Formula & Case & Theory & Remark & Result \\
\hline
ring opening of adsorbed cyclo[CCHCHCHCH] to adsorbed CHCHCHCCH on the mixed Hf/N-terminated HfN(100) surface & - & rev-vdW-DF2 & not checked against measurements; the program warned about an electronic state & reaction energy relative to isolated adsorbed species, without coadsorbate interactions 1.17 eV \\
native oxide of tungsten, modeled as amorphous WO$_3$ with 4.1 OH per nm² & reaction pyridine → C5H4N* + H* (by C-H scission), 1.46 nm² surface unit cell & r2SCAN+rVV10 & not checked against measurements; one patch of a glass that a learned potential made & ΔE$_{rxn}$ (separated reactants → adsorbed products) 0.41 eV \\
bare Ru(0001) & reaction Si(nBu)(OH)3 → C4H11O3Si* + H* (by O-H scission; Si(nBu)(OH)3 = butyltrihydroxysilane), 1.01 nm² cell & RPBE//r2SCAN+rVV10 & not checked against measurements & reaction energy with the products still adsorbed and the surface annealed, referenced to the separated reactants -0.34 eV \\
splitting of chemisorbed SiBrI into adsorbed SiBr and an iodine adatom on Si-terminated C54-type TiSi$_2$(111) & - & optB88-vdW//rev-vdW-DF2 & not checked against measurements & reaction energy relative to isolated adsorbed species, without coadsorbate interactions -0.04 eV \\